Simulation summary

compound; space group; system; theory; net spin moment [μB per atom]
manganese gallium nitride; Pm-3m; -; r2SCAN meta-GGA; 1.71
Rh-Co compound RhCo; R-3m; at 1.5 GPa; DFT-LDA; 0.66